Calculated properties

PBEsol run on wz-AlN:Sr,Zr with 8.33% Sr and 8.33% Zr as percentages of all cation sites, stress-free, one quasi-random Al40Sr4Zr4N48 cell, lowest unconstrained path found for polarization reversal in 48 formula units (remark: not checked against measurements) finished: ferroelectric switching barrier = 71.0 meV per formula unit
LDA run on polar orthorhombic (Pca21) HfO2 with Er on 6.25% of the cation sites and compensating vacancies on 1.56% of the O sites, (111) film at -2% biaxial strain, one quasi-random Hf30Er2O63 cell, lowest unconstrained path found for polarization reversal in 32 formula units (remark: not checked against measurements) finished: ferroelectric switching barrier = 35.3 meV per formula unit
r²SCAN+rVV10 run on polar orthorhombic (Pca21) Hf0.5Zr0.5O2 with Sc on 12.5% of the cation sites and compensating vacancies on 3.12% of the O sites, (001) film at +2% biaxial strain, one quasi-random Hf14Zr14Sc4O62 cell, lowest unconstrained path found for polarization reversal in 32 formula units (remark: not checked against measurements) finished: ferroelectric switching barrier = 20.6 meV per formula unit
HSE06 on r²SCAN+rVV10 geometries run on polar orthorhombic Hf0.5Zr0.5O2 (space group Pca2_1) with 3.12% of the cations replaced by Ge and 3.12% by Ti, stress-free, one quasi-random Hf15Zr15GeTiO64 cell, uniform polarization reversal through the tetragonal structure (remark: not checked against measurements) finished: ferroelectric switching barrier = 34.8 meV per formula unit
r2SCAN run on wurtzite AlN with Si on 6.25% of the cation sites and compensating vacancies on 2.08% of the cation sites, (0001) film at -1% biaxial strain, one quasi-random Al44Si3N48 cell, lowest unconstrained path found for polarization reversal in 48 formula units (remark: not checked against measurements) finished: ferroelectric switching barrier = 69.2 meV per formula unit
HSE06 on r²SCAN+rVV10 geometries run on wz-AlN:Zn,W with 12.5% Zn and 4.17% W as percentages of all cation sites, stress-free, one quasi-random Al40Zn6W2N48 cell, lowest unconstrained path found for polarization reversal in 48 formula units (remark: not checked against measurements) finished: ferroelectric switching barrier = 80.9 meV per formula unit
HSE06 on r²SCAN+rVV10 geometries run on wurtzite GaN with Li on 16.7% of the cation sites and Nb on 16.7% of the cation sites, stress-free, one quasi-random Ga32Li8Nb8N48 cell, lowest unconstrained path found for polarization reversal in 48 formula units (remark: not checked against measurements) finished: ferroelectric switching barrier = 51.6 meV per formula unit
PBEsol run on wurtzite GaN with P on 4.17% of the anion sites, stress-free, Ga48P2N46 cell, lowest unconstrained path found for polarization reversal in 48 formula units (remark: not checked against measurements) finished: ferroelectric switching barrier = 111.3 meV per formula unit